DFT results

Crystal	System	Method	Mean length of the bonds involved in the stretch [angstrom]	Cartesian IFC between the bonded atoms in the bond direction [eV/Å²]
α-cristobalite SiO$_{2}$(101) with a single-silanol density of 4.9 nm⁻²	band of the O-H stretch of OH bonded to Hf (the 2nd highest in wavenumber of 3 such; one mode per cell) at the reacting site before the step Hf-O-H* + ZrCl4 → Hf-O-ZrCl3* + HCl (earlier: HfCl4 binds at O-H and loses Cl as HCl, then H2O replaces the grafted group's Cl with OH, releasing HCl (three times)), cell area 1.6 nm²	r2SCAN+rVV10	0.959	51.2